Computed values

clean monoclinic HfO2(001) surface, O atom (bonded to C; 3.0 Å above the adsorbate-free surface's top heavy atom; one of 3 alike) of intact adsorbed Mo(CO)6, surface coverage 0.95 nm⁻² by r²SCAN ΔSCF on r²SCAN+rVV10 geometries (remark: its lab check passed, but had no case like this; the surface is metastable, as it has a lower form; a bond of the surface opens) → E_B(O 1s) (adsorbate-free surface E_vac = 0, calibrated to one experimental line) 538.39 eV, O 1s BE shift from the substrate signal 2.34 eV, O 1s CLS in the initial-state approximation, relative to the substrate peak 1.67 eV, screening component of the substrate-referenced oxygen 1s binding-energy shift 0.67 eV